Computed values

MgRh4Zn2Al in P4/mmm; r2SCAN; volume: 13.6 Å3/atom
HfSi (hafnium monosilicide) in Cmcm; r2SCAN; ΔEf: -0.85 eV atom⁻¹ [experiment: HfSi (Pnma): formation enthalpy -34 kcal/mol (298 K, listed as formation energy)]
ZnInCl5 in C2/c; r2SCAN+rVV10; average atomic basin volume of zinc from Bader analysis: 12.8 Å^3; average atomic basin volume of indium from Bader analysis: 13.7 Å^3; average atomic basin volume of chlorine from Bader analysis: 31.2 Å^3
La4Pd12Sn in Im-3m; r2SCAN (remark: metallic, and in good metals electrons carry most of the heat); Pugh ratio (K/G): 6.25; longitudinal sound velocity vL: 3.83 km s⁻¹; transverse elastic wave velocity vt: 1.39 km s⁻¹; average speed of sound: 1.58 km s⁻¹; Debye temperature (ΘD): 175 K; κL,min: 0.51 W m-1 K-1
TlMnUS3 in Cmcm; r2SCAN; occupation n_6s per Tl atom: 1.9; occupied Tl 6s band center relative to the Fermi level: -5.71 eV; occupation n_6p per Tl atom: 0.8; occupation n_3d per Mn atom: 5.4; occupied Mn 3d band center relative to the Fermi level: -3.39 eV; occupation n_6d per U atom: 2.2
Ba3TiMoO8 in R3m; r2SCAN shifted to the HSE06 gap; refractive index for 589 nm light polarised normal to the c axis: 1.98; refractive index along the c axis at 589 nm: 2.00
PdZn in C2/m; r2SCAN; plasma energy: 6.96 eV; rms Fermi velocity ⟨v_F²⟩^(1/2): 10.2 ×10⁵ m/s; product of electrical resistivity ρ and carrier mean free path λ: 10.7 ×10⁻¹⁶ Ω m²; plasma frequency along the direction where it is lowest: 5.99 eV; largest intraband plasma frequency: 8.11 eV; ρλ along the most favorable axis: 8.15 ×10⁻¹⁶ Ω m²
CuGa5S8 in C2; r2SCAN; Pugh ratio (K/G): 1.62; longitudinal sound velocity vL: 4.97 km s⁻¹; transverse elastic wave velocity vt: 2.89 km s⁻¹; average speed of sound: 3.21 km s⁻¹; Debye temperature (ΘD): 348 K; κL,min: 0.79 W m-1 K-1
D8₈ Mn5Si3; r2SCAN; resistivity–mean free path product along the worst axis: 23.6 ×10⁻¹⁶ Ω m²; transport spin polarisation: 56 %
FePt3Al in C2/c; r2SCAN; net magnetic moment μ: 0.77 μB per atom
TlMnCl3 (thallium manganese trichloride) in Pnma; r2SCAN+U+rVV10; elastic constant C11: 37.3 GPa; elastic constant C12: 22.7 GPa; elastic constant C13: 25.5 GPa; elastic constant C22: 54.1 GPa; elastic constant C23: 20.9 GPa; elastic constant C33: 45.8 GPa
InSiTe in R-3m; r2SCAN+rVV10; Pugh ratio (K/G): 1.51; longitudinal sound velocity vL: 3.44 km s⁻¹; transverse elastic wave velocity vt: 2.04 km s⁻¹; average speed of sound: 2.26 km s⁻¹; Debye temperature (ΘD): 217 K; κL,min: 0.43 W m-1 K-1
Ti3W in Cmcm; r2SCAN; resistivity–mean free path product along the worst axis: 12.3 ×10⁻¹⁶ Ω m²
Ga2SiF6 in Pnnm; r2SCAN; elastic constant C11: 21.6 GPa; elastic constant C12: 5.1 GPa; elastic constant C13: 9.7 GPa; elastic constant C22: 21.3 GPa; elastic constant C23: 13.1 GPa; elastic constant C33: 34.1 GPa
RbInCl2F2 in P4/mmm; r2SCAN+rVV10; calculated lowest direct bandgap: 4.27 eV
LiCa3SbO6 in R-3c; r2SCAN; shear modulus: 56.4 GPa; E-modulus: 142 GPa; Poisson's ratio (μ): 0.26; calculated density: 4.16 g cm⁻³; bulk modulus B: 99.4 GPa; universal anisotropy: 0.38